Crystal & Space group & Functional & Result \\
\hline
orthorhombic Sc4CSe2 & Cmmm, no. 65 & r2SCAN & DOS at the Fermi level 0.67 per eV per atom \\
C30H18O6 & P-1 & r2SCAN+rVV10 & computed minimum direct band gap 2.32 eV \\
orthorhombic barium cobalt germanide (BaCo2Ge2) & Fddd, no. 70 & r2SCAN & mean Bader atomic volume of barium 25.4 Å^3; mean Bader atomic volume of cobalt 15.4 Å^3; mean Bader atomic volume of germanium 21.2 Å^3 \\
tetragonal Er-Mn-Al compound ErMn4Al8 & I4/mmm, no. 139 & r2SCAN & number of 5d electrons per erbium atom in filled states 2.4; occupied Er 5d band center relative to the Fermi level -2.53 eV; number of 3d electrons per manganese atom in filled states 5.9; occupied Mn 3d band center relative to the Fermi level -2.38 eV; number of 3p electrons per aluminum atom in filled states 2.3; occupied Al 3p band center relative to the Fermi level -3.66 eV \\
Y3Pt2In3 & P-62m & r2SCAN & computed SOC-corrected band gap 0.00 eV \\
orthorhombic Ca-La-Ga compound CaLa3Ga2 & Pmc2_1, no. 26 & r2SCAN & magnetic moment per atom 0.12 μ_B/atom \\
Rh3IrGe4 & Pm & r2SCAN & imaginary part of the interband dielectric function at 3 eV 14; imaginary part of the interband dielectric function at 5 eV 12 \\
triclinic Zn(IO3)2·2H2O & P-1, no. 2 & r2SCAN+rVV10 & average volume per atom 11.2 A^3/atom \\
monoclinic palladium gold selenide (Pd4AuSe) & C2/c, no. 15 & r2SCAN & number of 4d electrons per palladium atom in filled states 9.3; occupied Pd 4d band center relative to the Fermi level -2.56 eV; number of 5d electrons per gold atom in filled states 9.7; occupied Au 5d band center relative to the Fermi level -3.88 eV; number of 4p electrons per selenium atom in filled states 4.1; occupied Se 4p band center relative to the Fermi level -5.30 eV \\
hexagonal tantalum vanadium boride (Ta2VB6) & P6/mmm, no. 191 & r2SCAN & zz component of the Ta electric-field-gradient tensor in its principal axis system 11.1 ×10²¹ V/m²; Ta-site field-gradient asymmetry parameter 0.00; Ta quadrupolar coupling magnitude 853 MHz; highest Ta NQR frequency 183 MHz; zz component of the V electric-field-gradient tensor in its principal axis system -1.12 ×10²¹ V/m²; V-site field-gradient asymmetry parameter 0.00 \\
tetragonal Mg-Ga compound MgGa6 & P4/mmm, no. 123 & r2SCAN & shear modulus 15.0 GPa; Young's modulus of elasticity 41.3 GPa; Poisson's coefficient ν 0.38; ρ_calc 5.68 g/cm3; bulk modulus B 58.2 GPa; elastic anisotropy index Aᵁ 1.6 \\
Rb3Ag3MgBr8 & R-3m & r2SCAN+rVV10 & in-plane (ab) electron effective mass 0.32 m_0; effective electron mass in the c direction 0.35 m_0 \\
triclinic C16H22STi & P-1, no. 2 & r2SCAN+rVV10 & average volume per atom 9.3 A^3/atom \\
triclinic barium iron tin fluoride (BaFeSn2F8) & P-1, no. 2 & r2SCAN+U & magnetic moment per atom 0.33 μ_B/atom \\
La5AuGe3 & P-62m & r2SCAN & average QTAIM charge of La 1.28 e; average QTAIM charge of Au -1.03 e; average QTAIM charge of Ge -1.80 e \\
orthorhombic Sc(SH)S & Cmc2_1, no. 36 & r2SCAN+rVV10 & energy above the convex hull 29 meV atom⁻¹; cohesive energy 4.60 eV/atom; ρ_calc 2.31 g/cm3 \\
Ti & R-3m & r2SCAN & hyperbolic bandwidth 0.00 eV; mean imaginary part of the interband dielectric function from 800 to 2500 nm 41 \\
monoclinic NaGeTeO5 & C2/c, no. 15 & r2SCAN & wavelength of the dip in reflectivity 630 nm; minimum reflectance of the dip 7 % \\
monoclinic lanthanum vanadium oxide (La5V2O12) & C2, no. 5 & r2SCAN+U & ρ_calc 5.73 g/cm3 \\
triclinic barium strontium copper fluoride (BaSr2CuF8) & P-1, no. 2 & r2SCAN+U & mean Bader atomic volume of barium 23.5 Å^3; mean Bader atomic volume of strontium 16.9 Å^3; mean Bader atomic volume of copper 11.5 Å^3; mean Bader atomic volume of fluorine 15.7 Å^3 \\
monoclinic AcTcO4Br & C2/m, no. 12 & r2SCAN & enthalpy of formation -2.27 eV/atom \\
tetragonal BaYCuFeO5 & P4mm, no. 99 & r2SCAN+U shifted to the HSE06 gap & long-wavelength refractive index 2.18; ion-clamped dielectric constant 4.77; refractive index at 589 nm 2.31; long-wavelength Δn 0.243; birefringence (λ = 589 nm) 0.354; reciprocal dispersive power 10 \\
hexagonal RbBa(CO3)F & P-6m2, no. 187 & r2SCAN & Ba quadrupolar coupling magnitude 1.05 MHz; highest Ba NQR frequency 0.527 MHz; zz component of the C electric-field-gradient tensor in its principal axis system 3.17 ×10²¹ V/m²; C-site field-gradient asymmetry parameter 0.00; zz component of the O electric-field-gradient tensor in its principal axis system -11.6 ×10²¹ V/m²; O-site field-gradient asymmetry parameter 0.98 \\
monoclinic bismuth telluride (BiTe2) & C2/m, no. 12 & r2SCAN+rVV10 & in-plane effective electron mass m*_e,∥ 0.14 m_0; electron DOS mass m_de 0.50 m_0; effective density of states at the conduction band edge at 300 K 8.8e+18 cm⁻³; energy distance from the lowest conduction band to the next 0.08 eV; hole mass 0.20 m_0; in-plane effective mass of holes 0.14 m_0 \\
tetragonal cesium cobalt fluoride (CsCoF4) & I4/mcm, no. 140 & r2SCAN+U & average QTAIM charge of Cs 0.94 e; average QTAIM charge of Co 2.00 e; average QTAIM charge of F -0.74 e \\
cubic Hf-Pd-Au-In compound HfPdAuIn & F-43m, no. 216 & r2SCAN & mean Bader atomic volume of hafnium 13.7 Å^3; mean Bader atomic volume of palladium 19.9 Å^3; mean Bader atomic volume of gold 22.5 Å^3; mean Bader atomic volume of indium 17.0 Å^3 \\
tetragonal barium ruthenium antimonide (BaRu2Sb2) & I4/mmm, no. 139 & r2SCAN+rVV10 & mean imaginary part of the interband dielectric function from 800 to 2500 nm 19 \\
trigonal K2Sn(AsO4)2 & P-3, no. 147 & r2SCAN shifted to the HSE06 gap & long-wavelength refractive index 1.64; ion-clamped dielectric constant 2.68; refractive index at 589 nm 1.66; long-wavelength Δn 0.003; birefringence (λ = 589 nm) 0.004; reciprocal dispersive power 48 \\
SrAuIn & P-6m2 & r2SCAN & hyperbolic bandwidth 0.00 eV; mean imaginary part of the interband dielectric function from 800 to 2500 nm 21 \\
tetragonal strontium niobium oxide (SrNbO3) & P4/mbm, no. 127 & r2SCAN & luminous transmittance of a 10 nm thick film 97 %; hyperbolic bandwidth 0.00 eV; mean imaginary part of the interband dielectric function from 800 to 2500 nm 0.21 \\
RbBiBe2F8 & R32 & r2SCAN & energy above the convex hull 57 meV atom⁻¹; cohesive energy 4.58 eV/atom; ρ_calc 4.33 g/cm3; heat of formation with spin-orbit effects included -3.057 eV/atom \\
hexagonal Mg-Fe-Zn compound Mg14FeZn & P-6m2, no. 187 & r2SCAN & interstitial electron count per f.u. 1.58 \\